First-principles data

Q: What does LDA give for Ga2Te5 (C2/m) (remark: doubtful: the gap is so narrow that the bands may be inverted)?
A: The hole effective mass (harmonic mean over directions) is 0.231 m₀.

Q: What does GAM give for ordered Cd0.5Hg0.5Te (No. 14)?
A: The hole effective mass (harmonic mean over directions) is 0.273 m₀.

Task: estimate the LDA result for Pd2Ge2S4TeSe (Cm).
Answer: hole effective mass (harmonic mean over directions) 0.995 m₀

Q: What does vdW-DF3-opt2 give for Pt2ZrS6 (No. 12)?
A: The hole effective mass (harmonic mean over directions) is 1.913 m₀.

Q: What does TASK give for ordered Mg0.4Cd0.4Hg0.2Se0.2Te0.8 (No. 5)?
A: The hole effective mass (harmonic mean over directions) is 0.431 m₀.

Q: What does PBEsol give for RhNaRb2Cl6 (No. 164)?
A: The hole effective mass (harmonic mean over directions) is 3.335 m₀, the Voigt–Reuss–Hill shear modulus is 6.78 GPa, the VRH Young's modulus is 16.88 GPa, the c11 is 27.25 GPa and the c12 is 8.09 GPa.

Q: What does PBEsol give for ordered KAlSe0.5S1.5 (No. 1)?
A: The hole effective mass (harmonic mean over directions) is 1.511 m₀, the highest Γ-point phonon frequency of the simulation cell is 503.2 1/cm, the median of the optical transition energies is 6.697 eV and the excess enthalpy over a mechanical mixture of C2/c KAlS2 and C2/c KAlSe2 is 1.584 meV atom⁻¹.

Q: What does r2SCAN give for ordered K2PtTe0.5Se1.5 (No. 8)?
A: The hole effective mass (harmonic mean over directions) is 1.555 m₀ and the excess enthalpy over a mechanical mixture of Immm K2PtTe2 and Immm K2PtSe2 is 11.65 meV atom⁻¹.

Q: What does rVV10 give for a two-dimensional crystal of Sb2S2Te (No. 160) (2 layers) (remark: doubtful: the gap is so narrow that the bands may be inverted)?
A: The hole effective mass (harmonic mean over directions) is 0.841 m₀.

Q: What does r2SCAN+D3(BJ) give for Ga2InScO6 (No. 44) (remark: doubtful)?
A: The hole effective mass (harmonic mean over directions) is 3.319 m₀.

Q: What does r2SCAN give for Ta2AlScO8 (No. 1) (remark: doubtful)?
A: The hole effective mass (harmonic mean over directions) is 3.156 m₀.

Q: What does r2SCAN give for InSc2LuYN5 (No. 5)?
A: The hole effective mass (harmonic mean over directions) is 0.469 m₀ and the excess enthalpy over a mechanical mixture of C2 Y2Sc2InN5 and C2 Lu2Sc2InN5 is -0.746 meV atom⁻¹.